NiCo9Ta2 [P4/mmm]; hybrid DFT (HSE06); net moment: 0.94 μB per atom
Al6CuIr3 [P3m1]; DFT (LDA); density of states within about 0.2 eV of the Fermi level: 0.400 states/eV per atom
Sn2GeSi5 [Imm2]; rMS-RPBEl (remark: doubtful: it includes the strain energy of another functional's geometry); energy of formation: 0.16 eV per atom
TiNb3C2N2 [P3m1]; PET-OMat-S (machine-learned potential); elastic constant C44: 90.14 GPa; Poisson's ratio (Hill average): 0.294; longitudinal speed of sound in a polycrystal: 7.897 km/s; transverse speed of sound in a polycrystal: 4.266 km/s; elastic Debye temperature: 640.1 K